Simulation summary

Q: What does MACE-MPA-0 (machine-learned potential) give for the Co2MoPt(100) surface [I-4m2, no. 119] (slab thickness = 7.3 Å)?
A: The specific surface energy is 2.50 J/m^2.

Q: What does PET-OMat-S (machine-learned potential) give for the Ge2Si2Y3(001) surface [C2/m, no. 12] (slab thickness = 13.4 Å)?
A: The specific surface energy is 0.88 J/m^2.